compound  symmetry  method  result
CoMoO3(SeO3)·H2O  P-1  r2SCAN+U  rms displacement at 298 K (H, a) 0.157 Å; rms displacement at 298 K (H, b) 0.171 Å; rms displacement at 298 K (H, c) 0.179 Å; rms displacement at 298 K (Se, a) 0.086 Å; rms displacement at 298 K (Se, b) 0.087 Å; rms displacement at 298 K (Se, c) 0.085 Å
SrMgVF6  P-31c  r2SCAN+U  rms displacement at 298 K (F, c) 0.131 Å; rms displacement at 298 K (F, perpendicular to c) 0.118 Å